Calculated properties

Calculations on a neutral vacant aluminum site (Va_Al) in orthorhombic Al2BiSbO8 (space group No. 65) (24-atom host supercell) with PBEsol+SOC yield a net spin moment of the cell of 2.957 μB, a largest spin moment on one atom of 0.482 μB and a largest orbital moment on one atom, in size of 0.003 μB. Calculations on oxygen at the fluorine position (O_F) (1-fold site) in orthorhombic PdF4 (palladium tetrafluoride) (space group No. 43) (12.5% O doping) with r²SCAN yield a net spin moment of the cell of 1 μB and a largest spin moment on one atom of 0.836 μB. With LDA+U, we obtain for Au substituting for Mg in Rb2MgMnF6 (space group Fm-3m) (1 in 4) a net spin moment of the cell of 19 μB and a largest spin moment on one atom of 4.547 μB. With r2SCAN+D3(BJ), we obtain for a neutral Ga vacancy (site 2 of 4) in Ga4Se3S (space group Pmc21) (32-atom cell) (remark: doubtful: the moment doesn't fit the electron count, so bands are partly filled on this k-mesh) a net spin moment of the cell of 0.766 μB and a largest spin moment on one atom of 0.178 μB.